{"compound": "orthorhombic NbIr", "space_group": "Pmma", "system": "Mg substitutional on Nb (site 2 of 2), 1 in 12", "method": "DFT (r2SCAN)", "ΔE_sub [eV]": 0.6}
{"compound": "monoclinic ordered TaMoS3.5Se0.5", "space_group": "Cm", "method": "r2SCAN+D3(BJ)", "electronic density of states near the Fermi level (within about 0.4 eV) [states/eV per atom]": 0.424}
{"compound": "cubic ordered Mg0.75Cd1.25Si", "space_group": "P-43m", "method": "hybrid DFT (HSE06)", "calculated E_g [eV]": 0.0}
{"compound": "FePt4PdP", "space_group": "P4/mmm", "system": "neutral Pd vacancy, 28-atom cell", "method": "GAM", "remark": "not the ground state", "electronic density of states near the Fermi level (within about 0.4 eV) [states/eV per atom]": 0.656, "spin polarization around the Fermi energy [%]": -55.87, "net spin magnetic moment per cell [μB]": 18.08, "largest single-site spin moment (m_max) [μB]": 3.519}
{"compound": "tetragonal Cs2ZnF5", "space_group": "P4/mmm", "method": "DFT (LDA)", "heat of formation [eV per atom]": -2.7}
{"compound": "CaRh3Sn2", "space_group": "P6mm", "system": "neutral Rh vacancy, 36-atom cell", "method": "DFT (PBEsol)", "electronic density of states near the Fermi level (within about 0.4 eV) [states/eV per atom]": 0.516}
{"compound": "monoclinic ordered WS1.5Te0.5", "space_group": "C2/m", "system": "nanosheet, 4 layers", "method": "DFT (LDA)", "CBM depth below vacuum [eV]": 3.8}
{"compound": "ordered In0.5Ga0.5S0.5Te0.5", "system": "Hg substitutional on Ga in a sheet, 1 in 9", "method": "DFT (r2SCAN)", "calculated widest DOS gap near the Fermi level E_F [eV]": 0.661, "calculated HOMO-LUMO gap [eV]": 0.000}
{"compound": "orthorhombic TaIr5", "space_group": "Cmmm", "method": "HSE03", "calculated E_g [eV]": 0.0}
{"compound": "CaNiGe", "space_group": "P4/nmm", "system": "(100) surface, 10.3 Å film", "method": "hybrid DFT (HSE06)", "electronic density of states near the Fermi level (within about 0.2 eV) [states/eV per atom]": 0.538}
{"compound": "D03-ordered Fe3Al", "system": "Sc substitutional on Al, 1 in 8", "method": "DFT (r2SCAN)", "ΔE_sub [eV]": 0.9}
{"compound": "rhombohedral LaOH", "space_group": "R-3m", "system": "(11-20) slab, 8.0 Å film", "method": "hybrid DFT (HSE06)", "height difference between the highest and lowest nuclei in the film [Å]": 6.144, "shortest interatomic distance [Å]": 2.282}
{"compound": "ordered ScTa0.5Nb0.5Ge", "system": "(001)-oriented film, about 15 Å thick, with Ti for the outermost Sc", "method": "DFT (PBEsol)", "net spin moment [μB per atom]": 0.1}
{"compound": "Pd3NiSb8", "space_group": "R-3", "method": "DFT (LDA)", "electronic density of states near the Fermi level (within about 0.4 eV) [states/eV per atom]": 0.400}
{"compound": "trigonal Ti3S4Se2", "space_group": "P3m1", "system": "P substitutional on Se (site 2 of 2), 1 in 8", "method": "SG4", "remark": "doubtful: it includes the strain energy of another functional's geometry", "ΔE_sub [eV]": 1.6}
{"compound": "HfTaSe2Te2", "space_group": "P-1", "system": "neutral Se-on-Te antisite (next to 1 Hf and 2 Ta), 24-atom cell, from the pure elements", "method": "optPBE-vdW", "remark": "doubtful: it includes the strain energy of another functional's geometry", "formation enthalpy [eV]": -0.8}
{"compound": "Ca2Pd6Sb", "space_group": "C2/m", "system": "(100) surface, 19.0 Å film", "method": "PET-MAD-S 1.6 (machine-learned potential)", "specific surface energy [J/m^2]": 1.2}
{"compound": "VCo4Ga3", "system": "(100) film, about 8 Å thick ({110} on the underlying cubic axes), with Ir for the outermost Co", "method": "DFT (PBEsol)", "calculated E_g [eV]": 0.0}
{"compound": "triclinic Sr9YAg4Zn2", "space_group": "P1", "system": "close pair", "method": "DFT (r2SCAN)", "remark": "doubtful: the reference from which the result counts may be unsound", "defect pairing energy (negative when pairing is favourable) [eV]": -0.271}
{"compound": "monoclinic Bi3TeSe3", "space_group": "P21/m", "system": "Pb substitutional on Bi (next to 4 Se and 2 Te), 1 in 12", "method": "DFT (r2SCAN)", "cell parameter a [Å]": 9.239, "b-axis length [Å]": 4.158, "length of lattice vector c [Å]": 12.01, "average nearest-neighbor distance at the 6-coordinate dopant site [Å]": 3.150, "relative variation of the volume per atom [%]": -0.068}
{"compound": "rhombohedral Mg3MoO6", "space_group": "R3", "system": "Au substitutional on Mg (site 2 of 3), 4.76% Au", "method": "PBEsol+U", "net spin magnetic moment per cell [μB]": 0.999, "largest single-site spin moment (m_max) [μB]": 0.416}
{"compound": "triclinic U4Si2Ge2O15N", "space_group": "P1", "method": "hybrid DFT (HSE06)", "calculated HOMO-LUMO gap [eV]": 1.266, "largest single-site spin moment (m_max) [μB]": 1.694}
{"compound": "monoclinic Ga3Al2BAs6", "space_group": "C2", "system": "neutral vacant Ga site (site 2 of 3), 72-atom cell", "method": "MS1", "calculated widest DOS gap near the Fermi level E_F [eV]": 0.995, "calculated HOMO-LUMO gap [eV]": 0.000}
{"compound": "tetragonal RhCoNiAl", "space_group": "I-4m2", "method": "DFT (PBEsol)", "electronic density of states near the Fermi level (within about 0.4 eV) [states/eV per atom]": 1.118, "spin polarization around the Fermi energy [%]": -39.80, "largest single-site spin moment (m_max) [μB]": 1.265}
{"compound": "tetragonal TiAgCuAl9", "space_group": "P4mm", "system": "Sn substitutional on Al (next to 8 Al, 2 Cu and 2 Ti), 1 in 36", "method": "DFT (r2SCAN)", "electronic density of states near the Fermi level (within about 0.4 eV) [states/eV per atom]": 0.354}
{"compound": "Y2RuIn3", "space_group": "P63/mmc", "method": "DFT (r2SCAN)", "cell parameter a [Å]": 5.822, "length of lattice vector c [Å]": 9.178}
{"compound": "rhombohedral Ba2Pt2Al", "space_group": "R-3m", "system": "(10-11) slab, 15.0 Å film", "method": "MS0", "remark": "doubtful: it includes the strain energy of another functional's geometry", "specific surface energy [J/m^2]": 0.8}
{"compound": "Cr5Ir", "space_group": "P4/mmm", "system": "neutral Ir vacancy, 24-atom cell", "method": "DFT (r2SCAN)", "remark": "doubtful", "electronic density of states near the Fermi level (within about 0.4 eV) [states/eV per atom]": 0.554, "spin polarization around the Fermi energy [%]": 50.05, "net spin magnetic moment per cell [μB]": 11.48, "largest single-site spin moment (m_max) [μB]": 2.853}
{"compound": "orthorhombic Sc6NiZn5", "space_group": "Cmmm", "method": "hybrid DFT (HSE06)", "electronic density of states near the Fermi level (within about 0.4 eV) [states/eV per atom]": 0.505}
{"compound": "monoclinic Fe3Pt6Mn2Ni", "space_group": "C2/m", "method": "hybrid DFT (HSE06)", "remark": "not the ground state; doubtful: the cell isn't fully relaxed", "calculated E_g [eV]": 0.0}
{"compound": "monoclinic CrGaF4", "space_group": "C2/c", "system": "Ge substitutional on Ga, 1 in 6", "method": "DFT (PBEsol)", "calculated widest DOS gap near the Fermi level E_F [eV]": 0.623, "calculated HOMO-LUMO gap [eV]": 0.000}
{"compound": "cubic Sr4BiTe3", "space_group": "Pm-3m", "system": "neutral Bi antisite on the Sr site (next to 6 Te), 32-atom cell", "method": "DFT (PBEsol)", "electronic density of states near the Fermi level (within about 0.4 eV) [states/eV per atom]": 0.437}